Calculated properties

compound	space group	case	theory	total energy per atom referenced to zero strain [meV atom⁻¹]	mean biaxial stress (tension positive) [GPa]
BiAs₇S₁₂	Pm	+1.6% biaxial strain parallel to (010), zero out-of-plane strain	r2SCAN+D3(BJ)	1.504	0.638
HgZn3S3Te	R3m	+1.6% biaxial strain in the (0001) plane, other dimensions held	PET-MAD-S 1.6 (machine-learned potential)	4.601	1.941